Relaxed structures from a DFT study of Y on Al's site next to interstitial O in Al2O3 (R-3c)

They can include metastable forms, forms that only their symmetry keeps from distorting, and reference structures, such as a clean host or a free molecule. Many lattices were held, and may come from another functional. Learned potentials proposed many of the starting structures, and made any amorphous part.

A supercell with the defect (75 Al, 115 O and 1 Y atoms, charge +1, net moment 1 μB), relaxed in HSE06:
191
Lattice="4.7596 10.9917 -4.3321 7.1393 -9.6178 -4.3321 -11.8989 -1.374 -4.3321" pbc="T T T"
Al -0.008 0.008 -11.072
Al 0.002 -2.736 -10.586
Al 2.378 1.377 -10.579
Al -2.377 1.369 -10.513
O -3.108 -2.85 -9.751
O 1.65 -2.849 -9.752
O 4.029 -1.264 -9.758
O -0.738 -1.247 -9.754
O 6.202 0.006 -9.751
O -3.101 -5.364 -9.728
O -0.921 -4.105 -9.74
O -3.311 0.001 -9.731
O 1.451 0.005 -9.745
O -0.726 1.267 -9.734
O 4.018 1.255 -9.742
O -3.105 2.857 -9.732
O 1.648 2.863 -9.733
O -0.921 4.114 -9.747
O -3.102 5.372 -9.74
Al -4.765 -5.493 -8.901
Al 0.003 -5.48 -8.899
Al -2.384 -1.376 -8.904
Al 2.381 -1.366 -8.919
Al 7.142 -1.331 -8.908
Al -4.764 2.734 -8.9
Al 4.73 2.735 -8.9
Al 0.003 2.754 -8.899
Al -2.366 6.858 -8.903
Al -2.383 -4.117 -8.421
Al 2.347 -4.097 -8.423
Al -4.764 -0.003 -8.41
Al 0.001 -0.003 -8.422
Al 4.755 -0.005 -8.429
Al 9.515 0.001 -8.417
Al -2.385 4.123 -8.416
Al 2.375 4.128 -8.412
Al -4.747 8.229 -8.425
Al -4.704 -8.177 -8.347
O -6.424 -8.383 -7.592
O -1.635 -8.358 -7.557
O 0.713 -6.751 -7.575
O -6.211 -5.501 -7.572
O -1.465 -5.493 -7.575
O 3.217 -5.439 -7.559
O -4.03 -4.231 -7.579
O 0.702 -4.225 -7.592
O 5.502 -4.249 -7.568
O -6.384 -2.654 -7.592
O -1.658 -2.628 -7.588
O 3.117 -2.632 -7.593
O 7.883 -2.572 -7.594
O -3.836 -1.371 -7.578
O 0.921 -1.382 -7.6
O 5.684 -1.373 -7.587
O 10.449 -1.356 -7.584
O -6.41 -0.12 -7.578
O -1.647 -0.097 -7.568
O 3.114 -0.122 -7.603
O 7.859 -0.081 -7.579
O -4.038 1.48 -7.591
O 0.723 1.49 -7.568
O 5.463 1.482 -7.572
O 10.201 1.511 -7.579
O -6.217 2.736 -7.576
O 3.272 2.742 -7.559
O -1.455 2.752 -7.569
O -4.039 4.011 -7.585
O 0.724 4.01 -7.565
O 5.436 4.008 -7.564
O -6.395 5.628 -7.582
O -1.641 5.597 -7.567
O 3.103 5.613 -7.581
O -3.826 6.866 -7.582
O 0.919 6.885 -7.592
O -6.414 8.149 -7.59
O -1.648 8.128 -7.581
O -4.032 9.723 -7.585
O -3.822 -9.601 -7.549
O -4.016 -6.729 -7.548
O 7.949 2.792 -7.503
Al -0.005 -2.746 -6.757
Al 2.377 1.34 -6.763
Al -2.4 1.388 -6.751
Al -7.142 -6.871 -6.735
Al -2.364 -6.867 -6.718
Al 2.343 -6.854 -6.733
Al -4.75 -2.755 -6.741
Al 4.768 -2.752 -6.745
Al 9.534 -2.729 -6.742
Al -7.143 1.362 -6.733
Al 7.096 1.365 -6.708
Al -4.755 5.499 -6.739
Al 0.018 5.512 -6.75
Al 4.739 5.5 -6.725
Al -2.393 9.608 -6.742
Al 2.336 -9.61 -6.269
Al -0.026 -5.49 -6.258
Al -7.121 -1.382 -6.261
Al -2.385 -1.378 -6.266
Al 2.397 -1.408 -6.286
Al 7.148 -1.374 -6.264
Al 4.745 2.749 -6.252
Al -4.784 2.751 -6.265
Al 0 2.758 -6.266
Al -2.381 6.874 -6.264
Al 2.389 6.892 -6.272
Al -4.758 -5.49 -6.246
Al 4.687 -5.489 -6.229
Al -9.456 2.807 -6.221
Al 7.14 6.844 -6.249
O 5.616 -8.146 -5.762
O 1.679 0.08 -5.487
O -3.14 2.628 -5.459
O 1.465 5.535 -5.459
O 3.963 -9.735 -5.374
O 1.608 -8.131 -5.407
O -0.937 -6.87 -5.403
O 3.707 -6.822 -5.362
O -3.115 -5.608 -5.401
O 1.592 -5.586 -5.394
O -5.481 -4.014 -5.409
O -0.749 -4.013 -5.419
O 4.023 -4.004 -5.408
O -8.024 -2.773 -5.425
O 1.459 -2.772 -5.443
O 6.226 -2.76 -5.426
O -3.303 -2.743 -5.419
O -10.175 -1.542 -5.427
O -5.485 -1.492 -5.417
O -0.724 -1.507 -5.442
O 4.044 -1.5 -5.427
O -7.859 0.104 -5.419
O -3.117 0.108 -5.416
O 6.415 0.103 -5.414
O -5.686 1.369 -5.413
O -0.903 1.397 -5.357
O 3.842 1.36 -5.416
O -7.843 2.641 -5.401
O 6.385 2.625 -5.396
O -5.497 4.244 -5.423
O 4.031 4.235 -5.407
O -3.309 5.506 -5.421
O 6.216 5.482 -5.405
O -0.728 6.778 -5.419
O 4.038 6.763 -5.419
O 6.43 8.332 -5.406
O 1.655 8.377 -5.422
O 3.845 9.6 -5.432
O 6.356 -5.648 -5.347
O -10.379 1.414 -5.341
O 1.609 2.645 -5.324
O -0.719 4.213 -5.347
Al 0.035 -0.058 -4.655
Al -2.397 -4.121 -4.576
Al 2.376 -4.116 -4.571
Al -9.486 -0.009 -4.56
Al -4.787 -0.01 -4.575
Al 4.787 -0.034 -4.576
Al -2.449 4.129 -4.586
Al 2.413 4.191 -4.577
Al 4.77 8.232 -4.563
Al 4.468 -8.218 -4.393
Al 2.272 -6.811 -4.079
Al -0.004 -2.82 -4.115
Al 4.777 -2.763 -4.098
Al -4.763 -2.744 -4.096
Al -2.452 1.326 -4.124
Al 2.471 1.315 -4.133
Al -7.139 1.381 -4.082
Al 4.8 5.508 -4.08
Al -0.004 5.604 -4.127
O -1.654 -2.864 -3.258
O 3.138 -2.897 -3.254
O 0.798 -1.429 -3.276
O -4.036 -1.257 -3.251
O -1.412 -0.054 -3.288
O -6.235 -0.01 -3.253
O 3.359 -0.047 -3.267
O 0.894 0.939 -3.319
O -1.957 2.879 -3.304
O 1.089 4.431 -3.281
O 3.096 -5.389 -3.231
O 0.925 -4.154 -3.247
O -4.07 1.248 -3.238
O 3.077 2.854 -3.229
O 3.203 5.428 -3.223
Y 0.056 2.759 -2.797
Al -2.389 -1.381 -2.42
Al 2.472 -1.435 -2.415
Al 0.161 -0.269 -2.051
O -0.316 1.203 -0.955
